Calculated properties

DFT (r2SCAN) predicts that In on Si's site next to interstitial O in diamond cubic Si [Fd-3m] (charge +1, Cs symmetry, atom: the defect's O, with 2 Si as neighbours) (remark: the structure may be metastable in r2SCAN) has an angle between two O–Si bonds at the central oxygen atom of 142 deg.
DFT (r2SCAN) predicts that substitutional Ge on the Si site neighboring substitutional O on the N site in beta-Si3N4 (charge -1, Cs symmetry, atom: the defect's O, with 2 Si as neighbours) has an angle between two O–Si bonds at the central oxygen atom of 132 deg.